First-principles data

Rh3BaGe2 (Imma, orthorhombic), As replacing Ge, substituted fraction x = 1/12
functional: PBEsol
ΔE_sub: -0.1 eV

FeWO4Cl (P4/nmm), neutral W vacancy, 28-atom cell
functional: r²SCAN+rVV10
remark: not the ground state; doubtful: the result may have an error that comes from the set-up or the analysis
maximum local spin moment: 2.518 μ_B

MoY6O12 (R-3, rhombohedral)
functional: DD-r²SCANH
theoretical largest gap near E_F: 4.617 eV
theoretical energy of the lowest unoccupied state relative to the highest occupied state: 4.617 eV

Hf3S2SeTe3, isolated sheet
functional: r²SCAN+D3(BJ)
theoretical largest gap near E_F: 0.238 eV
theoretical energy of the lowest unoccupied state relative to the highest occupied state: 0.238 eV

Ir2MnTa (P4/mmm, tetragonal), neutral Mn-site vacancy, 32-site supercell
functional: r2SCAN
remark: doubtful: it relaxed to a cell whose proportions differ from the given one's by over 8%
electronic DOS in a window of about ±0.4 eV centered on the Fermi energy: 0.556 states/eV per atom
spin polarisation in the vicinity of the Fermi level: -21.08 %
net spin magnetisation per cell: 26.1 μ_B
maximum local spin moment: 3.845 μ_B

Sn2TaSSe5 (Cm, monoclinic), neutral Li interstitial, 27-site supercell
functional: rev-vdW-DF2
electronic DOS in a window of about ±0.4 eV centered on the Fermi energy: 0.291 states/eV per atom

Zn3Mo (P6_3/mmc, hexagonal), (0001) face, film 11.1 angstroms in thickness
functional: r²SCAN+D3(BJ)-ATM
workfunction: 4.6 eV

Ta2PtS4Se2 (C2/m, monoclinic)
functional: LDA
volume per atom: 19 A^3/atom